## Al3GaO6 (space group Cm), biaxially strained by -4.5% in the (010) plane
DFT (r2SCAN) results
lowest zone-center optical phonon frequency (negative if imaginary): 163.7 cm⁻¹

## HfZrO4 (space group Cmmm)
DFT (LDA) results
lowest zone-center optical phonon frequency (negative if imaginary): 110.6 cm⁻¹
direction-averaged optical dielectric constant: 4.951
long-wavelength refractive index n_∞ averaged over polarisation directions: 2.225

## MoSiC2 (space group P3m1), +1.5% uniaxial strain along [0001]
DFT (PBEsol) results
lowest zone-center optical phonon frequency (negative if imaginary): 152.7 cm⁻¹

## InGaSeTe (space group R3m), biaxially strained by -3% in the (0001) plane
PET-OMAD-S+D3(BJ) (machine-learned potential) results
lowest zone-center optical phonon frequency (negative if imaginary): 34.17 cm⁻¹